## HfO2 (Pca21), C on O's site next to F on O's site, charge +2, spin 1/2, on the O site with 3 Hf at a mean 2.10 Å and the O site with 3 Hf at a mean 2.10 Å, about C1 symmetry, nucleus: O with 1 C at 1.43 Å and 2 Hf at 2.06 to 2.19 Å, 1.43 Å from the atom with the most spin
HSE06 results
remark: the electron may be partly the host's own
spin-up minus spin-down p occupation in the atom's PAW sphere: 0.101 electrons

## α-Al2O3 (R-3c), Os on Al's site, charge +3, spin 1, about C1 symmetry, nucleus: O with 1 Os at 1.90 Å and 3 Al at 1.91 to 2.10 Å, 1.9 Å from the atom with the most spin
HSE06 results
spin-up minus spin-down p occupation in the atom's PAW sphere: 0.143 electrons

## α-quartz SiO2 (P3221), C on Si's site next to S on O's site, charge -1, spin 1/2, about C1 symmetry, nucleus: O with 1 C at 1.33 Å and 1 Si at 1.60 Å, 1.33 Å from the atom with the most spin
HSE06 results
remark: a lower, rearranged state exists
spin-up minus spin-down p occupation in the atom's PAW sphere: 0.052 electrons

## HfSiO4 (I41/amd), F on O's site next to La on Hf's site, charge -1, spin 1/2, about Cs symmetry, nucleus: O with 1 Si at 1.65 Å and 2 Hf at 2.08 to 2.27 Å, 1.65 Å from the atom with the most spin, mean of 2 alike
HSE06 results
remark: this charge is never the stable one
spin-up minus spin-down p occupation in the atom's PAW sphere: 0.036 electrons

## monoclinic zirconium(IV) oxide, defect pair of carbon replacing oxygen and hafnium replacing zirconium, charge +3, spin 1/2, on the O site with 3 Zr at a mean 2.09 Å, about C1 symmetry, nucleus: O with 1 C at 1.38 Å and 2 Zr at 2.21 to 2.22 Å, 1.38 Å from the atom with the most spin
HSE06 results
spin-up minus spin-down p occupation in the atom's PAW sphere: 0.077 electrons

## wurtzite gallium mononitride (P6_3mc, no. 186), defect pair of cadmium replacing gallium and magnesium replacing gallium, charge 0, spin 1, about Cs symmetry, nucleus: N with 3 Ga at 1.95 to 1.96 Å and 1 Cd at 2.21 Å, 3.61 Å from the atom with the most spin
HSE06 results
spin-up minus spin-down p occupation in the atom's PAW sphere: 0.328 electrons